Computed values

Lu3FeO6 [Cmc2_1] (on the lattice of La3FeO6) was studied in PBEsol+DMFT, where its largest lasting moment of a d shell in the paramagnet equals 4.690 μB and its largest instantaneous moment of a d shell equals 4.719 μB. HfCoPdIn [P-43m] was studied in PBEsol+DMFT, where its largest lasting moment of a d shell in the paramagnet equals 0.647 μB, its largest instantaneous moment of a d shell equals 1.504 μB and its mass enhancement of the quasiparticles equals 1.904. TiCr2Ga5 [I4/mmm] was studied in PBEsol+DMFT (remark: not the ground state), where its largest lasting moment of a d shell in the paramagnet equals 3.131 μB and its largest instantaneous moment of a d shell equals 3.478 μB. MnFeZn4 [Immm] (+1.12% shear strain between [100] and [001]) was studied in PBEsol+DMFT, where its largest lasting moment of a d shell in the paramagnet equals 3.077 μB and its largest instantaneous moment of a d shell equals 3.284 μB. Within PBEsol+DMFT, MoC2 [P6/mmm] (on the lattice of MoB2) is found to have a largest lasting moment of a d shell in the paramagnet of 0.171 μB, a largest instantaneous moment of a d shell of 1.755 μB and a mass enhancement of the quasiparticles of 1.131. Within PBEsol+DMFT, LuNb2Al4 [I4/mmm] (+1% biaxial strain in the (001) plane) is found to have a largest lasting moment of a d shell in the paramagnet of 0.105 μB, a largest instantaneous moment of a d shell of 1.757 μB and a mass enhancement of the quasiparticles of 1.073. Ni2PtAl3 [P3m1] (+1% biaxial strain in the (10-10) plane) was studied in PBEsol+DMFT, where its largest lasting moment of a d shell in the paramagnet equals 0.106 μB, its largest instantaneous moment of a d shell equals 0.985 μB and its mass enhancement of the quasiparticles equals 1.225. Sr2IrCoSi2 [P-4m2] was studied in PBEsol+DMFT, where its largest lasting moment of a d shell in the paramagnet equals 0.091 μB, its largest instantaneous moment of a d shell equals 1.349 μB and its mass enhancement of the quasiparticles equals 1.075. Ba2MnN3 [P-1] was studied in PBEsol+DMFT, where its largest lasting moment of a d shell in the paramagnet equals 0.605 μB, its largest instantaneous moment of a d shell equals 1.908 μB and its mass enhancement of the quasiparticles equals 1.567. Lu3PdNi2 [P4/mmm] was studied in PBEsol+DMFT, where its largest lasting moment of a d shell in the paramagnet equals 0.081 μB, its largest instantaneous moment of a d shell equals 1.009 μB and its mass enhancement of the quasiparticles equals 1.137. Within PBEsol+DMFT, Ni3Nb2S8 [P-3m1] (remark: not the ground state) is found to have a largest lasting moment of a d shell in the paramagnet of 0.711 μB, a largest instantaneous moment of a d shell of 1.654 μB and a mass enhancement of the quasiparticles of 2.193. In2MnZnF6 [Fm-3m] (-1% uniaxial strain along [110]) was studied in PBEsol+DMFT, where its largest lasting moment of a d shell in the paramagnet equals 4.904 μB and its largest instantaneous moment of a d shell equals 4.913 μB. Within PBEsol+DMFT, MnFe2MgN [P4/mmm] is found to have a largest lasting moment of a d shell in the paramagnet of 2.014 μB and a largest instantaneous moment of a d shell of 2.641 μB. Within PBEsol+DMFT, MAX-phase Mo2GaC (+4.5% shear strain between [1-100] and [11-20]) is found to have a largest lasting moment of a d shell in the paramagnet of 0.087 μB, a largest instantaneous moment of a d shell of 1.746 μB and a mass enhancement of the quasiparticles of 1.097. VTe3 [Cmcm] (at 1 GPa) was studied in PBEsol+DMFT, where its largest lasting moment of a d shell in the paramagnet equals 0.277 μB, its largest instantaneous moment of a d shell equals 1.940 μB and its mass enhancement of the quasiparticles equals 1.211. Within PBEsol+DMFT, Sc2TaCo [Imm2] (+1% biaxial strain in the (010) plane) is found to have a largest lasting moment of a d shell in the paramagnet of 0.263 μB, a largest instantaneous moment of a d shell of 1.465 μB and a mass enhancement of the quasiparticles of 1.155.